one Ru atom on a suspended 1H-MoS2 monolayer having a single upper-face S vacancy, with 2% biaxial tensile strain; HSE06+rVV10 on r2SCAN+rVV10 geometries (remark: the same calculation in r2SCAN+rVV10 missed its lab check); binding energy at the global-minimum site with respect to the free atom, positive if bound: 4.83 eV; saddle-point energy for passing through, measured from the free-atom limit: -1.64 eV; ΔE_min (ref. adatom on pristine sheet): -2.22 eV; ETS for penetration vs. adatom on the pristine sheet: 0.98 eV
CuAl2 (I4/mcm), Ti-O pair (Ti on Al's site and interstitial O), θ phase structure, 96-site supercell, 3.96 Å apart, sharing no host neighbours, O beside 4 Al; PBEsol on rescaled r2SCAN geometries (remark: not checked against measurements; the interaction reaches far, so further shells and periodic images may matter); binding energy Eb (positive values indicate an attractive interaction): -0.153 eV
single Ca atom on unsupported monolayer hexagonal BN with a six-atom ring hole passivated by 6 H, one per rim atom; r2SCAN+rVV10 (remark: this method missed its lab check); binding energy at the global-minimum site with respect to the free atom, positive if bound: 0.26 eV; saddle-point energy for passing through, measured from the free-atom limit: 1.17 eV; energy at the most stable site relative to bulk Ca: 1.98 eV; energy change on moving one Ca atom from the bulk to the transition state for crossing the sheet: 3.41 eV; ΔE_min (ref. adatom on pristine sheet): -0.06 eV; ETS for penetration vs. adatom on the pristine sheet: 1.36 eV
one Sn atom on free-standing monolayer 1H-TaS2 with one Ta vacancy; RPBE on rev-vdW-DF2 geometries (remark: the same calculation in r2SCAN+rVV10 missed its lab check); binding energy at the global-minimum site with respect to the free atom, positive if bound: 4.62 eV; saddle-point energy for passing through, measured from the free-atom limit: -3.63 eV; ΔE_min (ref. adatom on pristine sheet): -1.51 eV; ETS for penetration vs. adatom on the pristine sheet: -0.52 eV
ruthenium metal (Ru) (P6_3/mmc, No. 194), pair of substitutional aluminum atoms on the Ru sublattice, 96-site supercell, pair separation 2.79 Å, lattice-site separation 2.71 Å, 4 common host neighbors; r²SCAN (remark: this method missed its lab check on indium's pairs in Cu and Ag; the interaction reaches far, so further shells and periodic images may matter; may not be converged with the k-mesh); binding energy Eb (positive values indicate an attractive interaction): -0.047 eV
Hf adatom on a free-standing 1H-WSe2 monolayer with a V_Se2 column vacancy (top and bottom Se of the same column missing); HSE06+rVV10 on r2SCAN+rVV10 geometries (remark: the same calculation in r2SCAN+rVV10 missed its lab check); binding energy at the global-minimum site with respect to the free atom, positive if bound: 6.03 eV; saddle-point energy for passing through, measured from the free-atom limit: -2.89 eV; ΔE_min (ref. adatom on pristine sheet): -4.39 eV; ETS for penetration vs. adatom on the pristine sheet: -1.24 eV
Bi adatom on free-standing 1L 1H-MoSe2 with a MoSe6 nanopore (one Mo and all six Se bonded to it absent); RPBE on r2SCAN+rVV10 geometries (remark: the same calculation in r2SCAN+rVV10 missed its lab check; the empty opening is metastable); binding energy at the global-minimum site with respect to the free atom, positive if bound: 5.20 eV; ΔE_min (ref. adatom on pristine sheet): -5.24 eV
single Y atom on unsupported monolayer hexagonal BN with a six-atom ring hole passivated by 6 H, one per rim atom; r2SCAN+rVV10 (remark: this method missed its lab check); binding energy at the global-minimum site with respect to the free atom, positive if bound: 1.03 eV; saddle-point energy for passing through, measured from the free-atom limit: -0.44 eV; energy at the most stable site relative to bulk Y: 3.30 eV; energy change on moving one Y atom from the bulk to the transition state for crossing the sheet: 3.90 eV; ΔE_min (ref. adatom on pristine sheet): -0.42 eV; ETS for penetration vs. adatom on the pristine sheet: 0.18 eV